Calculated properties

With r2SCAN+rVV10, we obtain for monoclinic ZrTiS$_{4}$ in C2/m, no. 12 (remark: doubtful: it includes the strain energy of another functional's geometry) an enthalpy of formation of -1.70 eV/atom. Calculations on orthorhombic Ti$_{2}$Ta$_{3}$Nb$_{3}$ in Immm, no. 71 with SG4 yield an enthalpy of formation of 0.03 eV/atom. Calculations on TaSi2C3 in P3m1 with DFT (r2SCAN) (remark: doubtful: it includes the strain energy of another functional's geometry) yield an enthalpy of formation of 0.52 eV/atom. With DFT (r2SCAN), we obtain for hexagonal Ti$_{4}$NiGaN$_{2}$ in P$\bar{6}$m2, no. 187 an enthalpy of formation of -1.21 eV/atom. Calculations on trigonal CaH$_{2}$S$_{2}$ in P$\bar{3}$m1, no. 164 with RPA@r2SCAN yield an enthalpy of formation of -1.10 eV/atom. With DFT (LDA), we obtain for AgLiIn2Te4 in Aem2 (remark: doubtful: it includes the strain energy of another functional's geometry) an enthalpy of formation of -0.33 eV/atom. Calculations on tetragonal CsLiOsO$_{4}$ in I$\bar{4}$, no. 82 with BLYP yield an enthalpy of formation of -1.66 eV/atom. With DFT (PBEsol), we obtain for Ga4AlAs2Sb3 in Imm2 an enthalpy of formation of -0.19 eV/atom. Calculations on monoclinic indium disilicate in C2/m, no. 12 with DFT (r2SCAN) yield an enthalpy of formation of -2.51 eV/atom. Calculations on trigonal ZnHg$_{5}$S$_{2}$Te$_{4}$ in P3m1, no. 156 with PET-OMat-S (machine-learned potential) yield an enthalpy of formation of -0.17 eV/atom. With hybrid DFT (HSE06), we obtain for HgFeRh4Al2 in P4/mmm an enthalpy of formation of -0.78 eV/atom. Calculations on cubic LiLuPdGe in F$\bar{4}$3m, no. 216 with DFT (PBEsol) yield an enthalpy of formation of -0.74 eV/atom. Calculations on tetragonal PbZnO$_{2}$ in P4mm, no. 99 with rev-vdW-DF2 yield an enthalpy of formation of -1.20 eV/atom. Calculations on SrMg2P2O8 in R3m with r2SCAN-L yield an enthalpy of formation of -2.59 eV/atom. Calculations on tetragonal tantalum hemicarbide in I4/mcm, no. 140 with hybrid DFT (HSE06) yield an enthalpy of formation of -0.20 eV/atom. As measured, Ta2C (cph metal sublattice) has a formation enthalpy of -210 kJ/mol (298 K). With DFT (LDA), we obtain for trigonal VTaSiC$_{3}$ in P3m1, no. 156 (remark: doubtful: it includes the strain energy of another functional's geometry) an enthalpy of formation of 0.13 eV/atom.